Calculated properties

Formula, System, Method, Remark, Scavenging energy to move this site's O into the electrode (negative if favourable) (between the electrode's inner atoms) [eV], Scavenging energy to move this site's O into the electrode (negative if favourable) (in a vacancy of N that the electrode already has) [eV]
an O vacancy in a stack of amorphous SiO2 between TaN(001) electrodes with 4.0 more O per nm², "9.9 Å from the electrode's outer plane at interface 2, in the amorphous SiO2, at a site bonded to 2 Si, 8.0×10¹³ per cm²", LAK, "one site in one model; in the electrode's N vacancy, the O ends in a void beside the site; not checked against measurements", 3.58, 3.89